Calculated properties

Within ωB97M-V/C-PCM//B3LYP-D4 with no outer waters and a literature proton hydration energy, the aqueous equilibrium [WO2(H3SiO4)2(H2O)2] ⇌ [WO2(H3SiO4)2(OH)]⁻ + H2O + H⁺ (ligand, in any protonation state: silicate) (remark: the same calculation in ωB97M-V/SMD missed its lab check) is found to have an acid dissociation exponent at 25 °C of 3.0.
the aqueous equilibrium [Zr(C2H3O2)2(OH)2(H2O)] ⇌ [Zr(C2H3O2)2(OH)3]⁻ + H⁺ (ligand, in any protonation state: acetate) was studied in PBE0-D3(BJ)/SMD//B3LYP-D4 with no outer waters and a literature proton hydration energy (remark: the same calculation in ωB97M-V/SMD missed its lab check; the method's mean absolute error on like measurements is 4.1 log units), where its acid dissociation exponent at 25 °C equals 7.3.
Within r2SCAN-D4/SMD//B3LYP-D4 with no outer waters and a literature proton hydration energy, the loss of H⁺ and H$_{2}$O from the neutral complex [Cd(C$_{6}$H$_{4}$O$_{2}$)(H$_{2}$O)$_{3}$] to form [Cd(C$_{6}$H$_{4}$O$_{2}$)(OH)(H$_{2}$O)]⁻ in water (ligand, in any protonation state: catecholate) (remark: the same calculation in ωB97M-V/SMD missed its lab check; the method's mean absolute error on like measurements is 4.0 log units) is found to have an acid dissociation exponent at 25 °C of 11.4.
the dissociation of aqueous [Ti(C$_{6}$H$_{5}$O$_{2}$)(OH)(H$_{2}$O)$_{4}$]²⁺ into [Ti(C$_{6}$H$_{4}$O$_{2}$)(OH)(H$_{2}$O)$_{4}$]⁺ and H⁺ (ligand, in any protonation state: catecholate) was studied in r2SCAN-D4/SMD//B3LYP-D4 with 12 explicit outer waters (remark: the same calculation in ωB97M-V/SMD missed its lab check; the method's mean absolute error on like measurements is 2.6 log units), where its acid dissociation exponent at 25 °C equals -1.2.
Within r2SCAN-D4/SMD//B3LYP-D4 with no outer waters and a literature proton hydration energy, the formation of [Hg(C$_{6}$H$_{5}$N$_{3}$)(OH)(H$_{2}$O)$_{2}$]⁺(aq) from [Hg(C$_{6}$H$_{5}$N$_{3}$)(H$_{2}$O)$_{5}$]²⁺(aq) with release of H⁺ and 2 H$_{2}$O into solution (ligand, in any protonation state: benzotriazole) (remark: the same calculation in ωB97M-V/SMD missed its lab check; the method's mean absolute error on like measurements is 4.0 log units) is found to have an acid dissociation exponent at 25 °C of -3.5.
Within PBE0-D3(BJ)/SMD//B3LYP-D4 with 12 explicit outer waters, the aqueous-phase deprotonation step [Ru(C$_{10}$H$_{13}$N$_{2}$O$_{8}$)(H$_{2}$O)] → [Ru(C$_{10}$H$_{12}$N$_{2}$O$_{8}$)(H$_{2}$O)]⁻ + H⁺ (ligand, in any protonation state: ethylenediaminetetraacetate) (remark: the same calculation in ωB97M-V/SMD missed its lab check; the method's mean absolute error on like measurements is 2.2 log units; a structure keeps a stray imaginary mode) is found to have an acid dissociation exponent at 25 °C of -0.5.
Within ωB97M-V/C-PCM//B3LYP-D4 with no outer waters and a literature proton hydration energy, the aqueous equilibrium [Zn(CH2N5)2(H2O)4] ⇌ [Zn(CH2N5)2(OH)(H2O)]⁻ + 2 H2O + H⁺ (ligand, in any protonation state: 5-aminotetrazolate) (remark: the same calculation in ωB97M-V/SMD missed its lab check) is found to have an acid dissociation exponent at 25 °C of 5.7.
Within ωB97M-V/SMD//B3LYP-D4 with 12 explicit outer waters, the reaction [Au(C$_{3}$H$_{4}$N$_{2}$)(H$_{2}$O)$_{3}$]³⁺ ⇌ [Au(C$_{3}$H$_{4}$N$_{2}$)(OH)(H$_{2}$O)$_{2}$]²⁺ + H⁺ in aqueous solution (ligand, in any protonation state: imidazole) (remark: this method missed its lab check; the method's mean absolute error on like measurements is 1.6 log units) is found to have an acid dissociation exponent at 25 °C of -2.5 and a Δ$_{r}$G⦵(25 °C) of -14.1 kJ/mol.
Within PBE0-D3(BJ)/SMD//B3LYP-D4 with no outer waters and a literature proton hydration energy, the dissociation of aqueous [Sc(C$_{2}$H$_{5}$NO$_{2}$)(OH)(H$_{2}$O)$_{4}$]²⁺ into [Sc(C$_{2}$H$_{4}$NO$_{2}$)(OH)(H$_{2}$O)$_{4}$]⁺ and H⁺ (ligand, in any protonation state: glycinate) (remark: the same calculation in ωB97M-V/SMD missed its lab check; the method's mean absolute error on like measurements is 4.1 log units) is found to have an acid dissociation exponent at 25 °C of 4.3.
Within LC-ωPBE-D3(BJ)/SMD//B3LYP-D4 with no outer waters and a literature proton hydration energy, [Bi(NO$_{3}$)(H$_{2}$O)$_{7}$]²⁺ = [Bi(NO$_{3}$)(OH)(H$_{2}$O)$_{5}$]⁺ + H$_{2}$O + H⁺ (aqueous) (ligand, in any protonation state: nitrate) (remark: the same calculation in ωB97M-V/SMD missed its lab check; the method's mean absolute error on like measurements is 4.1 log units) is found to have an acid dissociation exponent at 25 °C of 0.1.